{"compound": "PtCoCa2O6", "space_group": "P-1", "method": "r2SCAN+U", "elastic tensor component C11 [GPa]": 233, "elastic tensor component C12 [GPa]": 132, "elastic tensor component C13 [GPa]": 144, "elastic tensor component C22 [GPa]": 214, "elastic tensor component C23 [GPa]": 132, "elastic tensor component C33 [GPa]": 263}
{"compound": "Fe9Mo2Ta", "space_group": "R-3m", "method": "DFT (r2SCAN)", "mean Bader basin volume V_Bader of Ta [Å³]": 16.0, "mean Bader basin volume V_Bader of Mo [Å³]": 15.8, "mean Bader basin volume V_Bader of Fe [Å³]": 12.0}
{"compound": "LiBa2Cu3O6", "space_group": "Fmmm", "method": "DFT (r2SCAN)", "m*h,a [m0]": 27}
{"compound": "Ra3Y2O5Cl2", "space_group": "I4/mmm", "method": "DFT (r2SCAN)", "energy separation between the two highest valence bands [eV]": 0.00}